First-principles data

HISS gives a near-interface oxygen vacancy in the Al$_{2}$O$_{3}$/In-terminated InAs(001) stack (3.2 Å into the amorphous Al2O3 from interface 2, the lower cation-terminated (001) face of InAs against Al2O3, at a site bonded to 3 Al) (remark: one site in one model; shallow levels aren't counted; includes a wider rearrangement of the stack; a nearby site is lower; a lower state of another sort isn't counted; a lower structure may be missing) a charge state stable throughout the band gap of InAs of 2 e.